{"compound": "(0001) rhombohedral MoO₁₂Sc₆ surface", "space_group": "R-3", "system": "terminated by 3 O, with 3 O and 3 Sc beneath", "method": "r²SCAN", "surface energy [J/m2]": 0.8}
{"compound": "(0 1 0) orthorhombic CaO₃Sn₂ surface", "space_group": "Pnma", "system": "Sn-terminated, with O beneath", "method": "r2SCAN+rVV10", "outer atoms move out from slab middle (Sn) [Å]": -0.01}
{"compound": "LiNb₀.₅Ta₀.₅O₃", "space_group": "R3c", "system": "statistically disordered mixed crystal", "method": "r²SCAN", "energy of formation [eV/atom]": -2.9}
{"compound": "orthorhombic HfO₂ (hafnium oxide)", "space_group": "Pca2₁", "system": "Ti–H defect pair (Ti_Hf–Hᵢ)", "method": "HSE06", "remark": "some electrons of Ti_Hf–H_i(-6) may be the host's own; Ti_Hf–H_i(-6) may not be converged", "binding energy (positive if they attract) (Fermi level at the conduction band's bottom) [eV]": 0.50}
{"compound": "BaBe2Si2O7", "space_group": "Pmn21", "system": "K on Ba's site", "method": "r2SCAN with HSE06 band edges", "remark": "further charges may be stable", "unpaired electrons (charge 0)": 1, "unpaired electrons (charge -1)": 0.00}
{"compound": "tetragonal BaLa₂O₅Zn", "space_group": "I4/mcm", "system": "Zn-site Li", "method": "r2SCAN with HSE06 band edges", "transition level above valence band (+1/0) [eV]": 0.55, "transition level below conduction band (+1/0) [eV]": 4.11, "transition level above valence band (0/-1) [eV]": 0.66, "transition level below conduction band (0/-1) [eV]": 3.99}
{"compound": "(1 0 1) tetragonal CdCuF₄ surface", "space_group": "I4/mcm", "system": "F-terminated, with Cd beneath, from the bulk band edges", "method": "HSE06", "ionization energy [eV]": 8.8}
{"compound": "2-manganese tetraphosphide", "space_group": "P-1", "system": "interstitial H, optimal growth conditions for forming the defect", "method": "r2SCAN with HSE06 band edges", "formation energy with Fermi level at valence band top (charge +1) [eV]": 0.72, "formation energy with Fermi level at valence band top (charge 0) [eV]": 1.62, "formation energy with Fermi level at valence band top (charge -1) [eV]": 3.03}
{"compound": "orthorhombic CuKS₃Zr", "space_group": "Cmcm", "system": "S-site N, 8f site at (0, 0.38, 0.55), most favorable growth conditions for the defect", "method": "r2SCAN with HSE06 band edges", "formation energy with Fermi level at valence band top (charge +1) [eV]": 2.17, "formation energy with Fermi level at valence band top (charge 0) [eV]": 1.92, "formation energy with Fermi level at valence band top (charge -1) [eV]": 1.93}
{"compound": "(1 1 1) Heusler Co₂GaHf surface", "system": "terminated by a half layer of Co, with Hf beneath and, on the other side, terminated by a half layer of Co, with Ga beneath", "method": "r²SCAN", "mean surface energy [J/m²]": 2.56, "mean tensile surface stress averaged over directions [N/m]": 2.2}
{"compound": "GaSnTe", "space_group": "R-3m", "method": "r2SCAN+rVV10", "layer strain when freed [%]": -0.2, "layer spacing in the crystal [Å]": 12.06, "shortest contact between layers [Å]": 4.23}
{"compound": "β-Si3N4", "space_group": "P63/m", "system": "C on N's site next to O on N's site", "method": "PBE0", "binding energy (positive if they attract) (C_N(+1) + O_N(+1) → C_N–O_N(+2)) [eV]": -0.51, "binding energy (positive if they attract) (C_N(0) + O_N(+1) → C_N–O_N(+1)) [eV]": -0.04, "binding energy (positive if they attract) (C_N(-1) + O_N(+1) → C_N–O_N(0)) [eV]": 0.81}
{"compound": "(1 2 -1) triclinic ordered Ge₀.₁₈₇₅Si₀.₈₁₂₅ surface", "space_group": "P1", "system": "Ge₂Si₆-terminated, with GeSi₇ beneath, from the bulk band edges", "method": "r²SCAN", "ionization energy [eV]": 5.0}
{"compound": "(1 0 0) orthorhombic Ge₂N₂O surface", "space_group": "Cmc2₁", "system": "terminated by a half layer of O, with Ge beneath, from the bulk band edges", "method": "HSE06", "ionization energy [eV]": 10.7}
{"compound": "monoclinic Ca₆CuN", "space_group": "C2/m", "method": "r2SCAN+rVV10", "exfoliation energy [meV/Å²]": 65.7, "exfoliation energy [meV/atom]": 351, "layer states at Fermi level [per eV per atom]": 0.49, "layer work function [eV]": 2.96, "layer net moment [μB per formula unit]": 1.4}
{"compound": "(2 1 0) cubic ordered In₀.₂₅Al₀.₇₅Sb surface", "space_group": "P-43m", "system": "Sb-terminated, with 2 Al beneath, from the bulk band edges", "method": "HSE06", "ionization energy [eV]": 4.9}
{"compound": "MgAlO(PO4)", "space_group": "P21/c", "system": "(110) surface, ending in O over O, O and P, from the bulk band edges", "method": "HSE06", "electron affinity [eV]": 4.1}
{"compound": "Hf3ZrS8", "space_group": "R-3m", "system": "F on S's site, site 18h at 0.17 0.83 0.09", "method": "HSE06", "transition level above valence band (+1/0) [eV]": 1.68, "transition level below conduction band (+1/0) [eV]": 0.02}
{"compound": "(10-10) 10H-zinc sulfide surface", "system": "Zn₃S₃-terminated, with Zn₄S₄ beneath, from the bulk band edges", "experimental value": "ZnS (phase not stated): electron affinity 3.82 eV (300 K)", "method": "HSE06", "electron affinity [eV]": 3.6}
{"compound": "monoclinic MgO₄Te", "space_group": "P2/c", "system": "O interstitial", "method": "r2SCAN with HSE06 band edges", "remark": "further charges may be stable", "transition level above valence band (+1/0) [eV]": 1.23, "transition level below conduction band (+1/0) [eV]": 2.38}
{"compound": "tetragonal AgBaFSe", "space_group": "P4/nmm", "system": "Ba-site K, optimal growth conditions for forming the defect", "method": "r2SCAN with HSE06 band edges", "formation energy with Fermi level at valence band top (charge 0) [eV]": 0.57, "formation energy with Fermi level at valence band top (charge -1) [eV]": 0.64}
{"compound": "zinc metagermanate ilmenite", "system": "Ge-site Al, optimal growth conditions for forming the defect", "method": "r2SCAN with HSE06 band edges", "remark": "further charges may be stable", "formation energy with Fermi level in mid gap [eV]": 0.92}
{"compound": "monoclinic Ca₅O₆Zn", "space_group": "C2/m", "system": "Zn monovacancy, optimal growth conditions for forming the defect", "method": "r2SCAN with HSE06 band edges", "formation energy with Fermi level at valence band top (charge +3) [eV]": 2.58, "formation energy with Fermi level at valence band top (charge +2) [eV]": 2.92, "formation energy with Fermi level at valence band top (charge -1) [eV]": 4.03, "formation energy with Fermi level at valence band top (charge -2) [eV]": 5.26}
{"compound": "BaIn(BO3)F2", "space_group": "P63/m", "system": "neutral O vacancy, O-rich", "method": "r²SCAN", "unrelaxed formation energy [eV]": 5.98, "change of net moment [μB]": 0.0}